Simulation summary

In6AlGaN8 (Cm, No. 8)
functional: DFT (r2SCAN)
harmonic average of the effective mass of holes over crystal directions: 0.236 m_0
enthalpy of mixing ΔH_mix from the Cm end members In3GaN4 and In3AlN4: 0.557 meV per atom

YScNb2O8 (P2, No. 3)
functional: DFT-PBE
harmonic average of the effective mass of holes over crystal directions: 2.430 m_0

BN (boron nitride) (P-6m2, No. 187), isolated sheet, 2L
functional: r2SCAN+rVV10
harmonic average of the effective mass of holes over crystal directions: 1.465 m_0

Ti4Ni3PtSi4 (P-43m, No. 215)
functional: DFT-PBEsol
remark: doubtful
harmonic average of the effective mass of holes over crystal directions: 0.920 m_0

WSSe (P3m1, No. 156), isolated sheet, 1L
functional: PBE+SOC
harmonic average of the effective mass of holes over crystal directions: 0.364 m_0

Ba2HfZrSO5 (Imma, No. 74)
functional: AM05
harmonic average of the effective mass of holes over crystal directions: 0.922 m_0

Hf2SnS5O, isolated sheet
functional: DFT-PBEsol
harmonic average of the effective mass of holes over crystal directions: 0.332 m_0
enthalpy of mixing from the two-dimensional end members Hf2SnS6 and Hf2SnO6 of the same structure type: 42.70 meV per atom

InGaAl2O6 (R3, No. 146)
functional: DFT-PBEsol
remark: doubtful
harmonic average of the effective mass of holes over crystal directions: 1.905 m_0